Computed values

PBEsol run on InGaAlP3 (space group #156), (0001) biaxial strain, ε = +1.5% (remark: without LO-TO splitting) finished: highest phonon wavenumber at q = 0 (without LO–TO splitting) = 430 cm-1
r²SCAN run on Zn2Hg2SeS3 (space group #1) (remark: without LO-TO splitting) finished: highest phonon wavenumber at q = 0 (without LO–TO splitting) = 328 cm-1
PBEsol run on SrMg5Sb4 (space group #164) finished: hole conductivity effective mass (directional harmonic mean) = 0.189 m₀, polycrystalline shear modulus in the Voigt-Reuss-Hill approximation = 20.76 GPa, aggregate Young's modulus Y (VRH) = 53.63 GPa, second-order elastic constant C11 = 74.74 GPa, second-order elastic constant C12 = 35.35 GPa
rev-vdW-DF2 run on Zr3Pt3Ge2C (space group #119) finished: cell volume per atom = 19 Å³ per atom
rev-vdW-DF2 run on Sn2TaSe4Te2 (space group #12) finished: lowest zone-center optical phonon frequency (negative if imaginary) = -59.19 cm-1
r²SCAN run on Rb2ZrCl2Br4 (space group #12) finished: cell parameter a = 12.58 Å, b lattice parameter = 7.544 Å, unit-cell edge length c = 6.252 Å, ρ_calc = 3.674 g cm⁻³, average nearest-neighbor distance = 2.755 Å, cell angle beta (conventional cell) = 96.24 °
mBEEF run on Ga3AlAsSb3 (space group #25) finished: formation energy per atom = -0.3 eV/atom
HSE06 run on V2MoCu (space group P4/mmm) finished: cell volume per atom = 13 Å³ per atom
PET-MAD-S 1.6 (machine-learned potential) run on TiMoSi2 (space group Pmm2) finished: cell volume per atom = 15 Å³ per atom
optB86b-vdW run on Na2TiCrS4 (space group #10) finished: magnetic moment = 0.5 μB per atom
DSH run on NaTaO3 (space group R-3) finished: calculated E_g = 8.1 eV [observed: NaTaO3 (perovskite): band gap 4.0 eV (undoped photocatalyst)]
ωB97X run on rubidium auride (space group #225) finished: calculated E_g = 6.3 eV
HLE17 run on NiAs-type magnesium selenide, (0001) biaxial strain, ε = +3% finished: calculated E_g = 2.6 eV [observed: unstrained MgSe (zinc blende, F-43m): band gap 4.05 eV (300 K)]
r²SCAN run on MgMoRh2 (space group Cmmm) finished: cell volume per atom = 15 Å³ per atom
r2SCAN+rVV10 run on PbAtI (space group #8) finished: hole conductivity effective mass (directional harmonic mean) = 0.699 m₀, maximum phonon frequency at Γ (simulation cell) = 119.5 cm-1, ΔE_mix vs. P63mc PbAt2 and P63mc PbI2 = 0.385 meV per atom
LDA run on Ta2Cu (space group #139), in the Ta2Pt lattice finished: DOS within ~0.2 eV of E_F = 0.798 states/eV per atom, mean Fermi velocity ⟨v_F⟩ = 4.515 10⁵ m/s
r²SCAN run on BaAu2GaGe (space group #119) (remark: without LO-TO splitting) finished: highest phonon wavenumber at q = 0 (without LO–TO splitting) = 168 cm-1
PET-MAD-S 1.6 (machine-learned potential) run on In5AlN4As2 (space group P3m1) finished: bulk elastic modulus = 100 GPa
PBEsol run on HfIr4Al3 (space group #123) finished: bulk elastic modulus = 240 GPa
WC run on ordered Hf0.5Zr1.5Pd (space group #99) finished: cell volume per atom = 19 Å³ per atom
PET-OMat-S+D3(BJ) (machine-learned potential) run on InBNAs (space group #38) finished: lowest zone-center optical phonon frequency (negative if imaginary) = 123.6 cm-1
LDA run on aluminum arsenate (space group #65) finished: conduction-band effective mass = 0.29 m₀
PBEsol run on WTaRh6 (space group #187) finished: lowest zone-center optical phonon frequency (negative if imaginary) = 107.9 cm-1, phonon-limited in-plane resistivity ρ_ab at 300 K = 14.02 uOhm cm, ρ_ph(300 K) along c = 12.05 uOhm cm, λ_ep = 0.282, electron mean free path λ (300 K) = 10.06 nm
r²SCAN run on Ga3AlSb2As2 (space group #38) finished: average distance from As to its 4 nearest neighbors = 2.501 Å
HSE06 run on Mg4HgZnO6 (space group C2/m) finished: ρ_calc = 6.202 g cm⁻³, average nearest-neighbor distance = 2.111 Å, cell parameter a = 16.03 Å, b lattice parameter = 3.048 Å, unit-cell edge length c = 5.324 Å, cell angle beta (conventional cell) = 109.1 °
r²SCAN run on Cs2Sn2Cl5I (space group #38) finished: hole conductivity effective mass (directional harmonic mean) = 0.196 m₀
HSE06 run on CdHg3ZnSe5 (space group Imm2), at 2 GPa finished: calculated lowest direct bandgap = 0.618 eV
LDA run on CdSiN2 (space group #122), (001) biaxial strain, ε = -2.4% finished: cell volume per atom = 11 Å³ per atom
PBEsol run on AlScGe2O7 (space group #5) finished: polycrystalline shear modulus in the Voigt-Reuss-Hill approximation = 38.70 GPa, aggregate Young's modulus Y (VRH) = 107.1 GPa, isotropic Poisson ratio (VRH) = 0.383, aggregate compressional wave velocity V_P = 6.828 km/s, shear sound speed (polycrystalline) = 2.970 km/s
HSE06+D3(BJ) run on beryllium selenide (space group #164) finished: calculated E_g = 3.8 eV [observed: BeSe (F-43m): band gap 4.0 eV]
PET-OMat-S+D3(BJ) (machine-learned potential) run on CdZn3SeTe3 (space group #38) (remark: without LO-TO splitting) finished: highest phonon wavenumber at q = 0 (without LO–TO splitting) = 198 cm-1
r2SCAN+D3(BJ)-ATM run on scandium niobate (space group #216), in the AlNbO4 lattice finished: static ε_r = 6